Calculated properties

With LC-ωPBE-D3(BJ)/SMD//B3LYP-D4, we obtain for the aqueous cleavage of the Si-C bond of Si(OH)-CH2 at a corner of the cage Si4(CH2)6, whose other corners bear H (a cluster model of SiC) by acid hydrolysis with H3O⁺ (3 extra explicit H2O, [etchant] = 1 M, dissociative mechanism) (remark: this method missed its lab check; no saddle was found, so a constrained structure stands in for it; probably too high, as the hydronium must stay beside the bond) a Gibbs energy of the second transition state relative to the separated reactants (Si-O forms, 25 °C) of 87.2 kJ/mol.
With r2SCAN+rVV10, we obtain for the ligand transfer F* + Si(CH3)4 → CH3* + SiF(CH3)3, which hands CH3 to a top Ga atom (originally bonded to 5 F) on amorphous GaF3 (A = 1.39 nm² per surface cell) (remark: one site of one small amorphous model) a C-Ga distance at the transition state (a bond that the reaction forms) of 2.00 Å, a Si-F distance at the transition state (a bond that the reaction forms) of 2.26 Å, a Si-C distance at the transition state (a bond that the reaction breaks) of 2.57 Å and a lower bound on the transition state's imaginary frequency of 104 cm-1.
With r2SCAN+rVV10, we obtain for initially bare α-Al2O3(1-102), after replacing 6.6 O per nm² by S (A = 1.22 nm² per surface cell) (remark: a rebuilt layer, which a real surface needn't reach) a mean Bader charge before the modification (lifted surface Al bonded to 3 S of the added atoms) of 2.58 e, a mean Bader charge after the modification (lifted surface Al bonded to 3 S of the added atoms) of 2.43 e, a mean length of the intact back bonds to O before the modification (lifted surface Al bonded to 3 S of the added atoms) of 1.986 Å and a mean length of the intact back bonds to O after the modification (lifted surface Al bonded to 3 S of the added atoms) of 1.918 Å.
Calculations on a Ga atom (bonded to 1 H at 1.82 Å and 4 N at 1.97 to 2.03 Å; bonded to the added H; 1.6 Å into the GaN from the interface at the N face (000-1) of GaN) at interstitial H (charge -1; 2.3 Å into the GaN from the interface at the N face (000-1) of GaN) in a stack of coherent epitaxial film of Al0.25Ga0.75N on the (0001) surface of GaN with PBEsol ΔSCF on HSE06 geometries (remark: atoms' shifts narrowly missed their lab check; one small model of the interface; the alloy is an ordered stand-in) yield a core-level Ga 2p binding-energy shift (relative to the same atom without the defect) of -0.68 eV, an initial-state part of the Ga 2p shift (relative to the same atom without the defect) of -0.66 eV and a final-state (screening) part of the Ga 2p shift (relative to the same atom without the defect) of -0.02 eV.